{"formula": "amorphous HfO2 with 6.7 OH per nm²", "case": "reaction InCp → In* + C5H5* (InCp = (cyclopentadienyl)indium), 1.19 nm² cell", "xc": "HSE06-D3(BJ)//r2SCAN+rVV10", "remark": "not checked against measurements; one patch of a glass that a learned potential made", "reaction energy (from the separated reactants to the adsorbed products) [eV]": -0.54}
{"formula": "TiN(111), with a full layer of O in the places of the next N, and H on one O in three", "case": "reaction C5H13O2Si* + H2O → C5H14O3Si + H* at a full inhibitor layer of trimethoxy(propyl)silane (bound by Si(nPr)(OMe)3 + H* → SiC5H13O2* + CH4O; 1.8 per nm²), 1.62 nm² cell, gas at 10 Pa", "xc": "transition-state theory on r2SCAN+rVV10", "remark": "this method missed its lab check on layers' densities and losses; other bonds change too; with estimated vibrations", "log10 of the prefactor of the reaction from the adsorbed state in s⁻¹ (250 °C)": 11.7, "log10 of the rate constant of the reaction from the adsorbed state in s⁻¹ (250 °C)": -13.1}